Calculated properties

Calculations on a Ga atom (bonded to 4 O; 3.48 Å from the defect) at an O vacancy holding one H (charge -1; as H on metal; the missing O was bonded to 2 Ga and 1 Zn; nearest metals Ga at 1.4 Å, Ga at 2.0 Å, Zn at 2.0 Å, Ga at 3.3 Å and Ga at 3.5 Å) in amorphous GaZnO_x (Ga/Zn = 1/1) with LAK on r2SCAN geometries (remark: such values missed their lab check; a learned potential made the glass; metals trap two of the electrons; includes a lasting rearrangement of the glass) yield a ⁷¹Ga quadrupolar coupling constant C_Q of -14.8 MHz.
With r2SCAN, we obtain for a Ga atom (bonded to 4 O; to 5 O without the defect; 3.49 Å from the defect) at an O vacancy (charge +2; the missing O was bonded to 2 Ga and 1 Zn; nearest metals Zn at 1.8 Å, Ga at 2.1 Å, Ga at 2.6 Å, Zn at 3.0 Å and Ga at 3.3 Å) in amorphous Ga-Zn oxide (Ga:Zn = 2:1) (remark: such values missed their lab check; a learned potential made the glass; the sign means little, as η is near 1) a ⁷¹Ga quadrupolar coupling constant C_Q of -16.1 MHz and a quadrupole asymmetry parameter η of 0.96.
Calculations on a Ga atom (bonded to 5 O; 3.47 Å from the defect) at interstitial H (charge -1; as a hydroxyl; nearest metals Ga at 2.4 Å, Ga at 2.5 Å, Zn at 2.8 Å, Ga at 2.9 Å and Ga at 3.0 Å) in amorphous GaZnO_x (Ga/Zn = 5/1) with LAK on r2SCAN geometries (remark: such values missed their lab check; a learned potential made the glass; metals trap two of the electrons; includes a lasting rearrangement of the glass) yield a ⁷¹Ga quadrupolar coupling constant C_Q of 7.1 MHz.
With r2SCAN, we obtain for a Ga atom (neighbours O at 1.81, 1.82, 1.82 and 1.90 Å; nearest metal Ga at 2.67 Å; 2.28 Å from the defect) at interstitial H (charge +1; as a hydroxyl; nearest metals Ga at 2.3 Å, In at 2.6 Å, Ga at 2.7 Å, In at 2.9 Å and In at 2.9 Å) in amorphous InGaO_x (In/Ga = 1/5) (remark: such values missed their lab check; a learned potential made the glass; the sign means little, as η is near 1) a ⁷¹Ga quadrupolar coupling constant C_Q of -20.4 MHz and a quadrupole asymmetry parameter η of 0.96.
Calculations on a Ga atom (bonded to 6 O; to 5 O without the defect; 3.04 Å from the defect) at an O vacancy (charge +2; the missing O was bonded to 1 In and 2 Ga; nearest metals Ga at 1.7 Å, Ga at 2.0 Å, In at 2.5 Å, Ga at 3.0 Å and Ga at 3.0 Å) in amorphous In-Ga oxide (In:Ga = 1:2) with HSE06 on r2SCAN geometries (remark: such values missed their lab check; a learned potential made the glass) yield a ⁷¹Ga quadrupolar coupling constant C_Q of 22.5 MHz.
Calculations on a Ga atom (bonded to 6 O at 1.89 to 2.24 Å) in amorphous indium gallium zinc oxide with an atomic ratio of In:Ga:Zn = 1:4:1 (defect-free quenched configuration #8) with LAK on r2SCAN geometries (remark: such values missed their lab check; a learned potential made the glass) yield a ⁷¹Ga quadrupolar coupling constant C_Q of -19.9 MHz.
Calculations on a Ga atom (bonded to 5 O; 3.66 Å from the defect) at an O vacancy (charge 0; the missing O was bonded to 2 In, 1 Ga and 1 Zn; nearest metals Zn at 1.7 Å, In at 2.1 Å, In at 2.1 Å, Ga at 2.5 Å and In at 3.3 Å) in amorphous indium gallium zinc oxide with an atomic ratio of In:Ga:Zn = 1:2:1 with HSE06 on r2SCAN geometries (remark: such values missed their lab check; a learned potential made the glass; the sign means little, as η is near 1) yield a ⁷¹Ga quadrupolar coupling constant C_Q of 13.8 MHz.
Calculations on a Ga atom (bonded to 5 O at 1.81 to 2.02 Å) in amorphous indium gallium zinc oxide with an atomic ratio of In:Ga:Zn = 2:3:1 (defect-free quenched configuration #3) with r2SCAN with semicore states (remark: such values missed their lab check; a learned potential made the glass) yield a ⁷¹Ga quadrupolar coupling constant C_Q of -13.4 MHz.
With LAK on r2SCAN geometries, we obtain for a Ga atom (bonded to 6 O at 1.90 to 2.18 Å) in amorphous Ga$_{2}$O$_{3}$ (a-Ga$_{2}$O$_{3}$) (defect-free quenched configuration #8) (remark: such values missed their lab check; a learned potential made the glass) a ⁷¹Ga quadrupolar coupling constant C_Q of 18.0 MHz.
Calculations on a Ga atom (bonded to 4 O at 1.82 to 1.89 Å) in amorphous InGaO_x (In/Ga = 2/1) (defect-free quenched configuration #7) with LAK on r2SCAN geometries (remark: such values missed their lab check; a learned potential made the glass) yield a ⁷¹Ga quadrupolar coupling constant C_Q of 14.3 MHz.
With HSE06 on r2SCAN geometries, we obtain for a Ga atom (with a share of the trapped electrons; neighbours O at 1.86, 1.88 and 1.90 Å; nearest metal Zn at 2.45 Å; 1.64 Å from the defect) at an O vacancy (charge 0; the missing O was bonded to 1 Ga and 3 Zn; nearest metals Zn at 1.5 Å, Ga at 1.6 Å, Zn at 2.0 Å, Zn at 2.7 Å and Zn at 3.5 Å) in amorphous indium gallium zinc oxide with an atomic ratio of In:Ga:Zn = 1:3:6 (remark: such values missed their lab check; a learned potential made the glass) a ⁷¹Ga quadrupolar coupling constant C_Q of 15.0 MHz and a quadrupole asymmetry parameter η of 0.34.
Calculations on a Ga atom (neighbours O at 1.81, 1.83, 1.85 and 1.87 Å; nearest metal Ga at 2.95 Å; 2.35 Å from the defect) at interstitial H (charge +1; as a hydroxyl; nearest metals Ga at 2.3 Å, Ga at 2.4 Å, Ga at 2.7 Å, Ga at 2.8 Å and In at 2.9 Å) in amorphous In-Ga oxide (In:Ga = 1:1) with HSE06 on r2SCAN geometries (remark: such values missed their lab check; a learned potential made the glass) yield a ⁷¹Ga quadrupolar coupling constant C_Q of -17.0 MHz and a quadrupole asymmetry parameter η of 0.52.
With r2SCAN with semicore states, we obtain for a Ga atom (bonded to 4 O at 1.79 to 1.93 Å) in amorphous GaZnO_x (Ga/Zn = 1/5) (defect-free quenched configuration #7) (remark: such values missed their lab check; a learned potential made the glass) a ⁷¹Ga quadrupolar coupling constant C_Q of -24.7 MHz.
Calculations on a Ga atom (bonded to 4 O; 3.81 Å from the defect) at interstitial H (charge -1; as a hydroxyl; nearest metals Zn at 2.4 Å, In at 2.7 Å, In at 3.1 Å, Ga at 3.1 Å and Ga at 3.2 Å) in amorphous indium gallium zinc oxide with an atomic ratio of In:Ga:Zn = 4:1:1 with LAK on r2SCAN geometries (remark: such values missed their lab check; a learned potential made the glass; it may ionize in a larger cell; metals trap two of the electrons, and in HSE06 such forms are almost never as stable as charge +1; includes a lasting rearrangement of the glass) yield a ⁷¹Ga quadrupolar coupling constant C_Q of 17.7 MHz.
Calculations on a Ga atom (bonded to 4 O; 3.43 Å from the defect) at an O vacancy holding one H (charge -1; as H on metal; the missing O was bonded to 2 In and 2 Zn; nearest metals In at 1.7 Å, Zn at 1.9 Å, In at 2.1 Å, Zn at 2.4 Å and Ga at 3.4 Å) in a-InGaZnO$_{4}$ obtained at a quenching rate of 3 K ps⁻¹ with LAK on r2SCAN geometries (remark: such values missed their lab check; a learned potential made the glass; it may ionize in a larger cell; metals trap two of the electrons, and in HSE06 such forms are almost never as stable as charge +1) yield a ⁷¹Ga quadrupolar coupling constant C_Q of -17.6 MHz.
Calculations on a Ga atom (neighbours O at 1.79, 1.80, 1.83 and 1.95 Å; nearest metal In at 3.02 Å; 2.36 Å from the defect) at interstitial H (charge +1; as a hydroxyl; nearest metals Ga at 2.4 Å, In at 2.5 Å, In at 2.8 Å, In at 2.9 Å and In at 3.0 Å) in amorphous In-Ga-Zn oxide (In:Ga:Zn = 3:2:1) with LAK on r2SCAN geometries (remark: such values missed their lab check; a learned potential made the glass) yield a ⁷¹Ga quadrupolar coupling constant C_Q of 27.3 MHz and a quadrupole asymmetry parameter η of 0.52.